Task: estimate the r²SCAN result for tetragonal ZnPd5P (P4/mmm, no. 123).
Answer: shear modulus 61 GPa and Young's modulus 163 GPa

Q: What does r²SCAN give for K2NiF4-type barium orthostannate?
A: The shear modulus is 56 GPa and the Young's modulus is 143 GPa.

Task: estimate the r²SCAN result for monoclinic calcium metasilicate (CaSiO3) (C2/c, no. 15).
Answer: shear modulus 44 GPa and Young's modulus 111 GPa

Task: estimate the r²SCAN result for rhombohedral AlB (R3m, no. 160).
Answer: shear modulus 84 GPa and Young's modulus 209 GPa

Q: What does r²SCAN give for MgHfF6 (R-3)?
A: The shear modulus is 25 GPa and the Young's modulus is 43 GPa.

Q: What does r²SCAN give for monoclinic La2SiP (C2/m, no. 12)?
A: The shear modulus is 28 GPa and the Young's modulus is 74 GPa.

Q: What does r²SCAN give for monoclinic ZnMg3Ca (P21/m, no. 11)?
A: The shear modulus is 18 GPa and the Young's modulus is 47 GPa.

Q: What does r²SCAN give for hexagonal Ti4ZnN3 (P63/mmc, no. 194)?
A: The shear modulus is 125 GPa and the Young's modulus is 310 GPa.

Task: estimate the r²SCAN result for tetragonal Ir3YP (P4/nmm, no. 129).
Answer: shear modulus 86 GPa and Young's modulus 230 GPa

Q: What does r²SCAN give for Sc6Ni5 (Immm)?
A: The shear modulus is 40 GPa and the Young's modulus is 106 GPa.

Q: What does r²SCAN give for orthorhombic Mo3Ti5 (Pmm2, no. 25)?
A: The shear modulus is 24 GPa and the Young's modulus is 67 GPa.

Q: What does r²SCAN give for orthorhombic divanadium phosphide (V2P) (Pnma, no. 62)?
A: The shear modulus is 115 GPa and the Young's modulus is 294 GPa.

Q: What does r2SCAN+rVV10 give for rhombohedral Cd2TeS (R3m, no. 160)?
A: The shear modulus is 14 GPa and the Young's modulus is 39 GPa.

Q: What does r²SCAN give for orthorhombic Y3Te4 (Pbam, no. 55)?
A: The shear modulus is 26 GPa and the Young's modulus is 63 GPa.

Q: What does r2SCAN+U give for monoclinic Mg5CuO6 (C2/m, no. 12)?
A: The shear modulus is 103 GPa and the Young's modulus is 256 GPa.

Task: estimate the r2SCAN+rVV10 result for tetragonal AlZn2CuS4 (I-4, no. 82).
Answer: shear modulus 36 GPa and Young's modulus 96 GPa

Task: estimate the r2SCAN+rVV10 result for monoclinic ScYSrTe4 (P2/m, no. 10).
Answer: shear modulus 23 GPa and Young's modulus 58 GPa

Q: What does r²SCAN give for TiO (P-62m)?
A: The shear modulus is 145 GPa and the Young's modulus is 360 GPa.

Task: estimate the r²SCAN result for trigonal MoTiAs2 (P-3m1, no. 164).
Answer: shear modulus 98 GPa and Young's modulus 241 GPa

Task: estimate the r2SCAN+rVV10 result for orthorhombic Cd3SeS2 (Fdd2, no. 43).
Answer: shear modulus 16 GPa and Young's modulus 43 GPa

Q: What does r²SCAN give for orthorhombic Zn3K2SiAs4 (Ibam, no. 72)?
A: The shear modulus is 17 GPa and the Young's modulus is 43 GPa.

Task: estimate the r²SCAN result for trigonal GaCu2Sc3 (P-3m1, no. 164).
Answer: shear modulus 44 GPa and Young's modulus 114 GPa

Task: estimate the r2SCAN+U result for FeTiSbO6 (P42nm).
Answer: shear modulus 108 GPa and Young's modulus 278 GPa

Q: What does r²SCAN give for Sc3Pt4Zn (P4/mmm)?
A: The shear modulus is 53 GPa and the Young's modulus is 143 GPa.